{"compound": "YPdGa2", "space_group": "Cmcm", "system": "(010) surface", "method": "RPBE", "adsorption energy of H by RPBE [eV]": 0.01, "adsorption energy of S by RPBE [eV]": -1.875, "adsorption energy of H less that of S by RPBE [eV]": 1.89}
{"compound": "tetragonal La2UTe4", "space_group": "I-42d", "system": "(112) surface", "method": "RPBE", "adsorption energy of H by RPBE [eV]": -0.29, "adsorption energy of Cl by RPBE [eV]": -2.29, "adsorption energy of H less that of Cl by RPBE [eV]": 2.00}
{"compound": "CaCu5-type LaCu5", "system": "(10-10) surface", "method": "RPBE", "adsorption energy of H by RPBE [eV]": -0.575}
{"compound": "cubic TiRu4Al3", "space_group": "Im-3m", "system": "(110) surface", "method": "RPBE", "adsorption energy of H by RPBE [eV]": -0.70}
{"compound": "orthorhombic VNiGe", "space_group": "Pnma", "system": "(210) surface", "method": "RPBE", "adsorption energy of H by RPBE [eV]": -0.66, "adsorption energy of CO by RPBE [eV]": -1.478, "adsorption energy of H less that of CO by RPBE [eV]": 0.82}
{"compound": "tetragonal CaAu12", "space_group": "I4/mmm", "system": "(101) surface", "method": "RPBE", "adsorption energy of H by RPBE [eV]": -0.05, "adsorption energy of OH by RPBE [eV]": -0.06, "adsorption energy of H less that of OH by RPBE [eV]": 0.01}
{"compound": "trigonal La2Pt6Al", "space_group": "P-3m1", "system": "(0001) surface", "method": "RPBE", "adsorption energy of H by RPBE [eV]": -0.06}
{"compound": "cubic Mn6Ga2N", "space_group": "Fm-3m", "system": "(100) surface, slab: large", "method": "RPBE", "remark": "relaxed again into space group I4/mmm", "adsorption energy of H by RPBE [eV]": -0.64, "adsorption energy of N by RPBE [eV]": -2.06, "adsorption energy of H less that of N by RPBE [eV]": 1.43}
{"compound": "gamma-TiCu", "system": "(001) surface", "method": "RPBE", "adsorption energy of H by RPBE [eV]": -0.30}
{"compound": "Dy2Cu2Sn", "space_group": "P4/mbm", "system": "(201) surface", "method": "RPBE", "adsorption energy of H by RPBE [eV]": -0.64, "adsorption energy of OH by RPBE [eV]": -1.76, "adsorption energy of H less that of OH by RPBE [eV]": 1.12}
{"compound": "Li4PdSn", "space_group": "P3m1", "system": "(0001) surface", "method": "RPBE", "adsorption energy of H by RPBE [eV]": -0.75, "adsorption energy of S by RPBE [eV]": -2.78, "adsorption energy of H less that of S by RPBE [eV]": 2.03}
{"compound": "cubic Pt6CuSn", "space_group": "Fm-3m", "system": "(111) surface", "method": "RPBE", "adsorption energy of H by RPBE [eV]": -0.44, "adsorption energy of O by RPBE [eV]": 1.38, "adsorption energy of H less that of O by RPBE [eV]": -1.82}
{"compound": "tetragonal LaAsO4", "space_group": "I41/a", "system": "(001) surface", "method": "RPBE", "adsorption energy of H by RPBE [eV]": 0.56}
{"compound": "La2Cu2Al", "space_group": "Immm", "system": "(001) surface", "method": "RPBE", "adsorption energy of H by RPBE [eV]": -0.539}
{"compound": "hexagonal Ti5Si3", "space_group": "P63/mcm", "method": "RPBE", "adsorption energy of H by RPBE [eV]": -1.204}
{"compound": "tetragonal W4Mo5", "space_group": "I4/mmm", "method": "RPBE", "adsorption energy of H by RPBE [eV]": -0.63, "adsorption energy of N by RPBE [eV]": -1.68, "adsorption energy of H less that of N by RPBE [eV]": 1.04}
{"compound": "monoclinic Pd8CuAu2", "space_group": "C2/m", "system": "(51-1) surface", "method": "RPBE", "adsorption energy of H by RPBE [eV]": -0.46, "adsorption energy of S by RPBE [eV]": -1.382, "adsorption energy of H less that of S by RPBE [eV]": 0.92}
{"compound": "cubic NbNi4Rh", "space_group": "F-43m", "system": "(111) surface", "method": "RPBE", "adsorption energy of H by RPBE [eV]": -0.57, "adsorption energy of S by RPBE [eV]": -2.33, "adsorption energy of H less that of S by RPBE [eV]": 1.76}
{"compound": "rhombohedral Fe6CoGe", "space_group": "R-3m", "system": "(10-11) surface, slab: large", "method": "RPBE", "adsorption energy of H by RPBE [eV]": -0.57, "adsorption energy of CH3 by RPBE [eV]": 0.58, "adsorption energy of H less that of CH3 by RPBE [eV]": -1.14}
{"compound": "Li3Ga2", "space_group": "R-3m", "system": "(0001) surface", "method": "RPBE", "adsorption energy of H by RPBE [eV]": -0.66}
{"compound": "hexagonal Zr5Sb4", "space_group": "P63/mcm", "system": "(11-22) surface, slab: large", "method": "RPBE", "adsorption energy of H by RPBE [eV]": -0.91}
{"compound": "tetragonal FeBi2", "space_group": "I4/mcm", "system": "(110) surface, slab: large", "method": "RPBE", "adsorption energy of H by RPBE [eV]": -0.295}
{"compound": "tetragonal Hf4NbN5", "space_group": "I4/m", "system": "(310) surface", "method": "RPBE", "adsorption energy of H by RPBE [eV]": -0.55, "adsorption energy of S by RPBE [eV]": -1.81, "adsorption energy of H less that of S by RPBE [eV]": 1.27}
{"compound": "hexagonal Cu2HfSn", "space_group": "P63/mmc", "system": "(11-20) surface", "method": "RPBE", "adsorption energy of H by RPBE [eV]": -0.49, "adsorption energy of OH by RPBE [eV]": -1.54, "adsorption energy of H less that of OH by RPBE [eV]": 1.05}
{"compound": "tetragonal NaAlTe2", "space_group": "I4/mcm", "system": "(100) surface", "method": "RPBE", "adsorption energy of H by RPBE [eV]": 1.33}
{"compound": "tetragonal LiCaAu5", "space_group": "I-4m2", "system": "(110) surface", "method": "RPBE", "adsorption energy of H by RPBE [eV]": 0.18}
{"compound": "Ca2Ga3", "space_group": "Fdd2", "system": "(331) surface", "method": "RPBE", "adsorption energy of H by RPBE [eV]": -0.56}
{"compound": "tetragonal ZrVGe", "space_group": "I4/mmm", "system": "(001) surface", "method": "RPBE", "adsorption energy of H by RPBE [eV]": -0.41}
{"compound": "rhombohedral Cr2Rh2N", "space_group": "R-3m", "system": "(0001) surface", "method": "RPBE", "adsorption energy of H by RPBE [eV]": -0.27}
{"compound": "orthorhombic MgNiIr", "space_group": "Imma", "system": "(101) surface", "method": "RPBE", "adsorption energy of H by RPBE [eV]": -0.41, "adsorption energy of S by RPBE [eV]": -1.293, "adsorption energy of H less that of S by RPBE [eV]": 0.88}
{"compound": "orthorhombic Ir11Zn6B5", "space_group": "Pmm2", "system": "(010) surface", "method": "RPBE", "adsorption energy of H by RPBE [eV]": -0.66, "adsorption energy of O by RPBE [eV]": 0.76, "adsorption energy of H less that of O by RPBE [eV]": -1.43}
{"compound": "orthorhombic CeNi2GeN", "space_group": "Cmcm", "method": "RPBE", "remark": "−0.57 eV on another face", "adsorption energy of H by RPBE [eV]": -0.10}